Calculated properties

Crystal  Space group  Case  Method  Remark  Result
O-vacancy defect near the interface of an amorphous HfO₂ film on amorphous Al₂O₃  -  0.1 Å into the amorphous Al2O3 from interface 1, total charge 0, reaction: the O vacancy + H2 → 2 H on its cations  r2SCAN + harmonic transition-state theory  one path at one site in one model; more than one step, with one saddle converged; a lower spin state wasn't relaxed; only H's modes are counted, with one too many at the saddle; no tunnelling; not checked against measurements  forward H/D kinetic isotope effect at 125 °C 1.2; forward H/D kinetic isotope effect at 400 °C 1.2; kH/kD for the reverse reaction at 125 °C 1.0; kH/kD for the reverse reaction at 400 °C 0.9
intermediate in the aqueous cleavage of the Si-O bond of Si(CH3)-O at a corner of the cage Si4O6, whose other corners bear H (a cluster model of a low-k organosilicate) by H3PO4  -  3 further explicit waters, etchant at 1 mol/L, associative path; at this point: adduct  ωB97M-V/SMD//B3LYP-D4  -  Wiberg index of the scissile Si–O bond to the leaving group 0.64; central Si atomic charge (IAO) 1.75 e; q_IAO(leaving O) -0.99 e
SiBr₃N(CH₃)₂ on Si-terminated tetragonal MoSi₂(112)  -  -  rev-vdW-DF2  -  change in zero-point vibrational energy (ZPVE) upon adsorption 0.03 eV; Bader net charge Q_ads -0.03 e; ΔΦ (after minus before adsorption) at one adsorbate per 1.24 nm² -0.71 eV; highest harmonic vibrational frequency of the adsorbate 3036 cm-1
SiI4 adsorbed on bare CoSi2(111), ending in a Si-Co-Si trilayer  -  coverage 0.91 per nm², intact  r2SCAN+rVV10  not checked against measurements; at best metastable, as a reacted form is lower in r2SCAN+rVV10  electronic adsorption energy ΔE_ads, exothermic negative -1.63 eV
bare Mo(110) versus 4H-SiC(0001), with one H on each top Si atom  -  initial uptake of MoO2Cl2 after the inhibitor (dimethylamino)trimethylsilane (100 Pa; a full layer wherever it stays), precursor supplied at 10 Pa  transition-state theory on rev-vdW-DF2//r2SCAN+rVV10 (no better than guessing on published processes)  this method missed its lab check on sticking probabilities; first steps on ideal surfaces, not a film's selectivity; this approach missed its lab check on selectivity; uptake on Mo(110) may be too high  log10 of the uptake rate on Mo(110) over that on H-terminated SiC (250 °C) 13.7
electron-induced loss of a singly charged hydrogen cation from gas-phase NiPr₂ leaving neutral (CH₃)₂CHNC(CH₃)₂ and 2 free electrons  -  parent molecule: diisopropylaminyl radical  CCSD(T)//ωB97X-D3(BJ)  not checked against measurements  reaction threshold energy from thermochemistry at 0 K 14.78 eV
monoclinic HfO₂  P2₁/c  point defect Hfᵢ, in the q = +4 charge state  r²SCAN  -  Bader charge of one Hf atom 0.0 Å from the defect center 2.42 e; 3-atom average of the O net atomic charge (Bader) at 2.0 Å from the defect center -1.30 e; 2-atom average of the O net atomic charge (Bader) at 2.1 Å from the defect center -1.32 e; Bader charge of one O atom 2.3 Å from the defect center -1.36 e; Bader charge of one O atom 2.4 Å from the defect center -1.36 e; Bader charge of one Hf atom 2.7 Å from the defect center 2.54 e
reaction [Cu(H₂O)₆]²⁺ + NH₂OH ⇌ [Cu(NH₂OH)(H₂O)₅]²⁺ + H₂O in aqueous solution  -  ligand, in any protonation state: hydroxylamine  LC-ωPBE-D3(BJ)/SMD//B3LYP-D4 with no outer waters  the same calculation in ωB97M-V/SMD missed its lab check; the method's mean absolute error on like measurements is 8.8 log units  lg K for complex formation at 25 °C 6.5
beta-N₄Si₃  -  point defect Va_{N}, charge +2, spin 1/2, on the N site with 3 Si at a mean 1.73 Å, about Cs symmetry, nucleus: Si with 3 N at 1.68 Å, 3.49 Å from the atom with the most spin  DD-PBE0 on HSE06 geometries  this charge is never the stable one  site spin magnetisation (Voronoi-cell integration) 0.206 electrons
amorphous InGaZnO4  -  O atom (bonded to 1 In, 1 Ga and 1 Zn; 2.83 Å from the defect) at interstitial H (charge +1; as a hydroxyl; nearest metals Ga at 2.3 Å, Ga at 2.4 Å, Zn at 2.6 Å, Zn at 2.6 Å and Ga at 2.9 Å)  LAK on r2SCAN geometries  such values missed their lab check; a learned potential made the glass  ¹⁷O QCC (C_Q) 3.67 MHz
gaseous V(NH2)⁺  -  cation of: amidovanadium  ωB97M-V//ωB97X-D3(BJ)  -  spin multiplicity of the lowest electronic state 4
amorphous SiO₂ dried to 1.4 free OH per nm², with strained Si atoms exposed  -  reaction [C6H6N]* + Ru(tmm)(CO)3 → [C6H6N]Ru(tmm)(CO)2* + CO (Ru(tmm)(CO)3 = tricarbonyl(trimethylenemethane)ruthenium) at a full inhibitor layer of aniline (bound by aniline → C6H6N* + H*; 1.4 per nm²), less one molecule per cell,, 10 Pa gas pressure, 1.45 nm² cell  transition-state theory on rev-vdW-DF2//r2SCAN+rVV10  not checked against measurements; an unconfirmed saddle; one patch of a glass that a learned potential made; the slab has a lower form; with estimated vibrations  log k (base 10, k in s⁻¹) for the surface reaction from the adsorbed state at 250 °C -7.0